Simulation summary

BaAgGa3 (I4mm); PET-OMAD-S (machine-learned potential); energy of formation: -0.39 eV/atom
Ti2Bi5S12 (C2/m); r2SCAN meta-GGA; energy of formation: -0.69 eV/atom
La6IrO12 (R-3); vdW-DF-cx (remark: doubtful: it includes the strain energy of another functional's geometry); energy of formation: -3.10 eV/atom
ZnAl2O4 (zinc aluminate) (Imma); DFT (PBEsol); energy of formation: -2.57 eV/atom; vs experiment: ZnAl2O4 (cubic, Fd-3m): formation enthalpy = -2071.1 kJ/mol (298 K)